Crystal, Space group, Case, Method, Result
Ru, P6_3/mmc, "C-F pair (interstitial C and F off-centre on a vacant Ru site), 96-site supercell, C–F distance 3.54 Å, no shared host neighbors, C coordinated by 6 Ru and F by 3 Ru", r2SCAN, change in relaxation volume upon pair formation -0.3 Å3; maximum host-atom displacement 0.14 Å; q_Bader(C) -0.86 e; minimum C-Ru distance 1.98 Å; q_Bader(F) -0.68 e; minimum F-Ru distance 2.16 Å
Mo, Im-3m, "Cu-C pair (Cu on Mo's site and interstitial C), 108-site supercell, pair separation 1.89 Å, 4 common host neighbors, C coordinated by 5 Mo", r2SCAN, change in relaxation volume upon pair formation -2.3 Å3; maximum host-atom displacement 0.34 Å; q_Bader(Cu) -0.24 e; minimum Cu-Mo distance 2.59 Å; offset Δr(Cu) from the lattice site 0.41 Å; q_Bader(C) -1.39 e